Computed values

[PBEsol] Ti3Cu4 (I4/mmm), Pb dopant on a Ti site (10-fold site), 1 in 15: substitution energy E_sub = 1.33 eV
[LDA] Fe2NiGa (I4/mmm) (remark: doubtful: it includes the strain energy of another functional's geometry): formation energy = -0.16 eV/atom
[r2SCAN+rVV10] Hf4O (Fdd2), (110) surface, 14.9 Å film: DOS near EF (about ±0.2 eV) = 0.676 states/eV per atom
[optB88-vdW] NbW3S4Te4 (Pm), Cl dopant on a S site (site 2 of 4), 1 in 8: DOS near EF (about ±0.4 eV) = 0.321 states/eV per atom